Computed values

According to r²SCAN+U, the ScVMoO7(010) surface in No. 2 has a surface energy of 0.27 J/m². According to r²SCAN, the Tb3Pt2In3(11-21) surface in No. 189 has a surface energy of 1.10 J/m². According to r²SCAN, the MgSb2(PO4)2(OH)2(1-11) surface in No. 1 (remark: may be polar) has a surface energy of 0.60 J/m². According to r²SCAN, the (010) surface of Ti2NbGa in Cmcm has a surface energy of 2.12 J/m². According to r²SCAN, the In2Te(02-21) surface in No. 164 has a surface energy of 0.24 J/m². According to r²SCAN+rVV10, the SbS(100) surface in No. 14 has a surface energy of 0.24 J/m². At the r²SCAN level, the Ta11Al4(10-1) surface in No. 10 shows a surface energy of 2.49 J/m². According to r²SCAN, the CaZn11(312) surface in No. 141 has a surface energy of 1.14 J/m².